Q: What does HSE06 with spin-orbit coupling where it matters, averaged at 300 K, over all directions give for Tl3In5Se8 (space group P422)?
A: The average hole effective mass (HSE06) is 0.49 m_0.

Q: What does HSE06 with spin-orbit coupling where it matters, averaged at 300 K, over all directions give for CdBeS2 (space group Pna21)?
A: The average hole effective mass (HSE06) is 1.02 m_0.

Task: estimate the HSE06 with spin-orbit coupling where it matters, averaged at 300 K, over all directions result for chalcopyrite cadmium tin phosphide (space group I-42d).
Answer: average hole effective mass (HSE06) 0.44 m_0

Q: What does HSE06 with spin-orbit coupling where it matters, averaged at 300 K give for CaAs2P (space group P-1)?
A: The average hole effective mass (HSE06) is 0.34 m_0.